First-principles data

Crystal, Space group, Functional, Result
CsMn(CN)3, Fm-3m, r2SCAN meta-GGA, ε2^inter(0.5 eV) 0.11; ε2^inter(0.75 eV) 0.35; ε2^inter(1 eV) 7.3; ε2^inter(1.25 eV) 3.8; ε2^inter(1.5 eV) 1.1; ε2^inter(2 eV) 0.17
monoclinic CsNaMgI4, P21/m, r2SCAN+rVV10, computed band gap 4.17 eV